Computed values

Task: estimate the r²SCAN result for Fe6Ga5 (C2/m).
Answer: rms displacement along one axis at 298 K (Fe) 0.078 Å and rms displacement along one axis at 298 K (Ga) 0.088 Å